r2SCAN on r2SCAN+rVV10 geometries gives a surface O atom (bonded to 2 Si, and to Al of the adsorbate; 0.1 Å above the adsorbate-free surface's top heavy atom) beside intact adsorbed AlMe2(OiPr) on siloxane-terminated α-quartz SiO2(0001) surface (adsorbed at a surface density of 0.70 × 10¹⁴ per cm²) an initial-state Bader charge of O (no core hole) of -1.65 e and an atoms-in-molecules (AIM) charge on O with the core vacancy present and its charge counted of -0.95 e.
r2SCAN+rVV10//rev-vdW-DF2 gives the surface reaction SiClI_ads → SiI_ads + Cl_ads on tetragonal MoSi2(110) terminated by both Mo and Si atoms (remark: not checked against measurements) a ΔE_rxn (species adsorbed separately) of -0.25 eV.
PBEsol on HSE06 geometries predicts that C on O's site next to Ti on Zr's site in monoclinic ZrO2 (P21/c) (charge +1, spin 1/2, on the O site with 3 Zr at a mean 2.09 Å, about C1 symmetry, nucleus: Ti with 1 C at 1.97 Å and 6 O at 1.98 to 2.28 Å, part of the defect, 1.97 Å from the atom with the most spin) (remark: this charge is never the stable one) has a N↑ − N↓ in the atom's Voronoi cell of 0.138 electrons.
PBEsol predicts that Cl in place of Al at the coincident-lattice interface between the Al-terminated (001) face of θ-CuAl2 and the N-terminated (0001) face of WC-type TaN (one impurity atom per 1.08 nm², near-coincidence match of 3:15 surface cells, in-plane rotation 15°, misfit accommodated by straining TaN 0.1% and -3.7%) (remark: the same calculation in r2SCAN missed its lab check; an idealized interface, with no sites tried inside the TaN; may depend strongly on the coverage; a lower, rearranged form isn't counted; the conductor would break within itself first; the fracture surfaces are metastable) has a Rice-Wang change in work of separation per solute atom, solute on the CuAl2 fracture surface (negative if embrittling) of -1.92 eV.
r2SCAN-D4/SMD//B3LYP-D4 gives Si–Ge bond oxidation by aqueous H2O2/HCl in the SiH2(OH)-GeH3 cluster model of SiGe (3 additional explicit water molecules, 1 M preassociated etchant, stepwise oxidation) (remark: this method missed its lab check; ωB97M-V's barriers for Ge and SiGe are far above those from measured etch rates) an effective activation Gibbs energy at 25 °C (maximum rise above the lowest preceding minimum, reactants included) of 47.2 kJ mol⁻¹ and a log10 of the reaction rate per bond in 1/s from the Eyring equation at 25 °C with the preassociated etchant complex at 1 M of 4.5.
r2SCAN predicts that Br migration by the interstitial mechanism in RhSi (Pnma) (at rest Br takes a site of Si and pushes that atom out, at the highest saddle for diffusion in three dimensions, Br next to 3 Rh and 3 Si, host Si displaced off the lattice sites) has an energy ħω of the lower of the two Br modes transverse to the diffusion path (frozen lattice) of 27 meV and a ħω of Br (stiffer of two modes perpendicular to the path, fixed host) of 41 meV.
RPBE gives a single Ru adatom on a pseudomorphic Ru monolayer on Pt(111) (remark: the same calculation in r2SCAN+rVV10 missed its lab check on metal adatoms; the added element's arrangement is assumed) an adatom binding energy relative to the free atom (negative = bound) of -5.794 eV.
rev-vdW-DF2 gives an ordered monolayer of the carboxylic acid C19H38O2 (R-COOH → RCOO* + ½ H2, R = octadecyl) on bare Ta(110) substrate (3.72 × 10¹⁴ molecules/cm², 2 per cell) (remark: a carboxylate has bent over, and binds through its carbon too) an avg. no. of bonds to substrate of 8 per molecule.
r2SCAN+rVV10 gives tetragonal-phase (P4mm) KNbO3(001) with NbO2-terminated SrNbO3(001) top and bottom contacts shorted together (17 cation planes thick, ending in KO, cubic perovskite SrNbO3 strained to fit the film, started as one domain, polarity named as it started, at the interface that the polarization points away from) (remark: not checked against measurements; the film split into two opposed domains, so its polarization and field are only means) an areal density of contacts between oxygen in the film and niobium in the electrode of 6.3 per nm², a shortest contact distance between film O and electrode Nb atoms of 1.85 angstrom, an average O(film)–Nb(electrode) contact distance of 1.85 angstrom, an areal density of contacts between potassium in the film and oxygen in the electrode of 25.4 per nm², a shortest contact distance between film K and electrode O atoms of 3.02 angstrom and an average K(film)–O(electrode) contact distance of 3.02 angstrom.
r2SCAN predicts that a Ga atom (bonded to 5 O; 3.46 Å from the defect) at interstitial H (charge -1; as H on metal; nearest metals Zn at 1.6 Å, In at 2.0 Å, In at 2.7 Å, Ga at 3.1 Å and In at 3.4 Å) in amorphous In-Ga-Zn oxide (In:Ga:Zn = 3:1:1) (remark: not checked against measurements; a learned potential made the glass; usually not the lowest form at this charge; without the cell's charged background, about 0.2 eV higher per unit of positive charge; with the core hole its sign may differ) has an initial-state Ga 1s core-level binding energy shift relative to the Ga average in the defect-free film of 0.00 eV and an initial-state Ga 1s core-level shift (CLS) from the same atom's binding energy in the pristine structure of 0.02 eV.
HSE06 on r2SCAN geometries gives an O atom (bonded to 1 In and 2 Zn at 1.94 to 2.08 Å) in amorphous In-Zn oxide (In:Zn = 2:1) (defect-free, quenched sample 7) (remark: such values missed their lab check; a learned potential made the glass) a C_Q (e²qQ/h) of ¹⁷O of 6.49 MHz.
r2SCAN molecular dynamics predicts that the recoil ejection of AlCl from the surface of chlorinated α-Al2O3(0001), with 5.1 terminal Cl and 5.1 bridging OH per nm² (kick along the outward normal to the group fragment of 1 Al and 1 Cl as a whole, which has 3 Al-O bonds to the surface and whose Al lies 2.09 Å below the highest atom, 1.37 nm² cell at 0 K, one trajectory after a recoil of 20.64 eV) has a potential energy gain after 6.78 fs of 1.82 eV, a potential energy gain after 13.74 fs of 4.87 eV, a potential energy gain after 21.14 fs of 7.91 eV, a potential energy gain after 30.76 fs of 11.08 eV, a potential energy gain after 41.26 fs of 12.65 eV and a potential energy gain after 53.26 fs of 13.73 eV.
harmonic transition-state theory on r2SCAN+rVV10//rev-vdW-DF2 gives the reaction Ti(C6H6)* → Ti* + C6H6* on Si/Ti-terminated C54-TiSi2(131) (axes a < b < c) (remark: the same calculation in rev-vdW-DF2 missed its lab check on barriers; a much lower path may exist; only an estimate, as no saddle converged) a log10 of the rate constant of the forward reaction in s⁻¹ at 200 °C of -5.1, a log10 of the rate constant of the forward reaction in s⁻¹ at 300 °C of -1.9, a log10 of the rate constant of the forward reaction in s⁻¹ at 400 °C of 0.4 and a log10 kb (s⁻¹ per site, unit coverages) at 300 °C of 8.0.
RPBE on rescaled r2SCAN geometries gives an added carbon atom in amorphous Al60Ti40 (averaged over supercells, no ZPE correction) (remark: not checked against measurements; a learned potential made the glass) a solution energy per atom at the lowest-energy site, referenced to diamond of -1.05 eV.
HSE06 on r2SCAN+rVV10 geometries predicts that antipolar orthorhombic (Pbca) Hf0.5Zr0.5O2 with Mg on 6.25% of the cation sites and compensating vacancies on 3.12% of the O sites (clamped to the polar phase's (001) plane at 0% biaxial strain, in its own lowest orientation, one quasi-random Hf15Zr15Mg2O62 cell) (remark: not checked against measurements) has a computed energy band gap (counting any defect levels) of 5.3 eV.
LC-ωPBE-D3(BJ)/SMD//B3LYP-D4 predicts that Ge–H bond scission by NH2O⁻(aq) in the GeH2(GeH3)-H cluster model of germanium (explicit solvation by 3 further H2O, 1 mol dm⁻³ etchant, by an associative mechanism) (remark: this method missed its lab check; no saddle was found, so a constrained structure stands in for it) has a Gibbs energy of the Ge–H cleavage transition state (TS2) at 25 °C measured from the reactants at infinite separation of 124.2 kJ mol⁻¹.